When LiV2O4 [R-3m] is calculated with r2SCAN+U, the saturation magnetisation μ_0M_s is 0.50 T and the spin polarisation P(E$_F$) is 100 %.
When Y$_3$ZnN [Cmcm, #63] is calculated with DFT-r2SCAN, the saturation magnetisation μ_0M_s is 0.10 T and the spin polarisation P(E$_F$) is -22 %.